formula & symmetry & functional & electron density of states mass [m_e] & effective density of conduction states at 300 K [per cm³] & distance to the next conduction band [eV] & hole mass [m_e] & hole density of states mass [m_e] & effective density of valence states at 300 K [per cm³] \\
\hline
FrPb(CO$_{3}$)F & No. 187 & r2SCAN & 0.66 & 1.3e+19 & 1.94 & 0.94 & 1.6 & 5.2e+19 \\